Simulation summary

compound, symmetry, case, theory, remark, result
Fm-3m BaO(100)/P-3m1 CaCd2Sb2(0001) heterointerface, -, -, r2SCAN+rVV10 with HSE06 band edges, -, valence offset (film less substrate) -2.51 eV; conduction offset (film less substrate) 0.137 eV
IrTa on amorphous ZrO2, -, -, r2SCAN with HSE06 band edges, a learned potential made the glass; doubtful, hole barrier 3.80 eV
Fm-3m TiC(100) covered by P42/mnm TaO2(110), -, -, r2SCAN+rVV10, -, work of separation 1.16 J/m²; shortest distance across 2.04 Å; contact potential 0.276 eV
"junction between InxGa1−xAs (x = 0.125) and In0.5Al0.4375Ga0.0625As, coherently strained to (110)-oriented In0.375Al0.625As", -, -, HSE06 + spin-orbit coupling, -, electron barrier from the first layer into the second 0.409 eV; hole barrier from the first layer into the second 0.246 eV; calculated first layer's gap 0.699 eV; calculated second layer's gap 1.35 eV
P213 RhSi(110) covered by P63/mmc Ta4AlC3(0001), -, -, r2SCAN+rVV10, -, work of separation 4.03 J/m²; shortest distance across 2.46 Å; contact potential -0.221 eV
F-43m InP(111)B covered by P-3m1 Pr2O2S(0001), -, -, r2SCAN+rVV10, -, work of separation 0.967 J/m²; shortest distance across 2.01 Å; interface dipole -0.212 eV
Fm-3m Au(111) on top of P4/nmm Ba2OTe(001), -, -, r2SCAN+rVV10 with HSE06 band edges, this method failed a lab check: a barrier's change between two metals on one substrate, electron barrier 0.984 eV; hole barrier 1.43 eV
amorphous HfSiO4 on GaN, -, -, r2SCAN with hybrid band edges, a learned potential made the glass; this method failed a lab check: barrier for electrons, electron barrier 2.92 eV
C2/m In2Ge2O7(110) covered by I4/mmm TiAl3(112), -, -, r2SCAN+rVV10, -, shortest distance across 1.87 Å; interface dipole -0.496 eV
Pm-3m SrMg(111) covered by P63/mmc Ti2AlC(0001), -, -, r2SCAN+rVV10, -, work of separation 2.31 J/m²; shortest distance across 2.96 Å; contact potential 1.76 eV
Fm-3m MgS(100) on F-43m BAs(110), -, -, r2SCAN+rVV10, -, work of separation 0.284 J/m²; shortest distance across 2.01 Å; interface dipole -1.04 eV
"R-3m PtCoO2(01-12) covered by Im-3m Li(100), coincidence cell 4", -, -, r2SCAN+rVV10, -, work of separation 2.47 J/m²; shortest distance across 1.84 Å; contact potential -1.94 eV
P2/c MgWO4(11-1)/P-4m2 HgCdTe2(001) [zincblende (100)] heterointerface, -, -, r2SCAN+rVV10 with HSE06 band edges, -, valence offset (film less substrate) -3.79 eV; conduction offset (film less substrate) 0.592 eV
Pnma LaGaO3(100) covered by Pnma YFeO3(001), -, -, r2SCAN+rVV10, -, work of separation 3.04 J/m²; shortest distance across 1.98 Å; interface dipole 0.0515 eV
P63mc ZnS(10-10) [4H polytype] covered by I41/amd YSi2(001), -, -, r2SCAN+rVV10, -, shortest distance across 2.51 Å; interface dipole -0.621 eV
VRh2, Cmcm, -, DFT (r2SCAN), -, bulk modulus 242 GPa
Pnma SrCaGe(001) covered by P63/mmc LaSeF(0001), -, -, r2SCAN+rVV10, -, work of separation 1.04 J/m²; shortest distance across 2.22 Å; interface dipole -0.243 eV
P212121 GeF2(011) covered by Immm V3B4(110), -, -, r2SCAN+rVV10, this method failed a lab check: work of separation, work of separation 1.16 J/m²
EuRuSi2, P21/m, -, DFT (r2SCAN), -, largest atomic moment 6.67 μB; magnetisation 0.00 T; size of the spin polarisation at Fermi level 0.00 %; lead of parallel spins over the best other order -22 meV per magnetic atom
FeCo6Ga3, P21/m, (010) face, DFT (r2SCAN), -, work function 4.73 eV
CoSi on top of CdS(0001), -, -, r2SCAN with HSE06 band edges, this method failed a lab check: a barrier's change between two contacts on one III–V crystal; this method failed a lab check: a barrier's change between two nitrides or other such compounds on Si or Ge, electron barrier 0.189 eV; hole barrier 1.97 eV
Fm-3m BaTe(100) covered by I41/a SrMoO4(001), -, -, r2SCAN+rVV10, -, work of separation 0.431 J/m²; shortest distance across 2.79 Å; interface dipole -0.256 eV
P4/mbm RbAlF4(100) on I41/amd LuVO4(110), -, -, r2SCAN+rVV10 with HSE06 band edges, -, valence offset (film less substrate) -2.06 eV; conduction offset (film less substrate) 3.18 eV
Fm-3m Al(110) on top of I-42d AgAlS2(101), -, -, r2SCAN+rVV10 with HSE06 band edges, this method failed a lab check: a barrier's change between two metals on one substrate, electron barrier 1.43 eV; hole barrier 1.76 eV